rhombohedral lead magnesium sulfide PbMgS2 [R3m], under an applied pressure of 2 GPa by HSE06@PBE → calculated smallest direct gap 2.271 eV
Li4C2PN3 [Amm2], -1.2% uniaxial strain along [001] by GGA-PBEsol → calculated smallest direct gap 2.052 eV
zinc-blende CdS [F-43m], +1.5% uniaxial strain along [111] by HSE06 hybrid DFT → calculated smallest direct gap 1.812 eV [expt.: unstrained CdS (sphalerite, F-43m): band gap = 2.42 eV (298 K)]
tetragonal sodium orthophosphate (Na3PO4) [I-42m], lattice fixed to that of Na3VO4 by HSE06 hybrid DFT → calculated smallest direct gap 5.176 eV
orthorhombic GeZr3O8 [Pmm2] by GGA-PBE → calculated smallest direct gap 1.924 eV
rhombohedral MgCdSSe [R3m], uniaxial strain ∥ [11-20]: +2.25% by DFT-LDA → calculated smallest direct gap 1.366 eV
hexagonal indium niobium carbide InNbC2 [P63mc], (11-20) biaxial strain, ε = +2.4% by GGA-PBEsol → calculated smallest direct gap 0.856 eV
tetragonal SrAgSF [P4/nmm] by DFT-LDA → calculated smallest direct gap 1.127 eV